Simulation summary

crystal  symmetry  system  theory  mean density of states in a window of roughly ±0.4 eV centred on EF [states/eV per atom]
Pd6AuSn12  R-3, rhombohedral  V_Pd⁰, 38 atoms/cell  DFT (PBEsol)  0.471
CaCu4Si3  P4/mmm, tetragonal  Sb_Si (5-fold site), 1 out of 12  r2SCAN meta-GGA  0.325
Ti10Sn7  P-31m, trigonal  Zr_Ti (14-fold site), 1 out of 20  r²SCAN+SOC  0.814
Ti2AgAl3  P3m1, trigonal  Hf_Ti (site 2 of 2), 1 out of 8  DFT (PBEsol)  0.698
Pt5Ni3Si8  Pm, monoclinic  Co_Ni (site 1 of 3), 1 out of 6  vdW-DF-C09  0.264
LaCu2GeSi  I4mm, tetragonal  Bi_Si, 1 out of 5  HSE06 hybrid DFT  0.196
Hf4Zr4C7N  Cm  -  r2SCAN meta-GGA  0.150
Nb4MoCN4  P3m1, trigonal  vanadium dopant on a Nb site (site 2 of 4), 1 out of 16  r²SCAN+SOC  0.170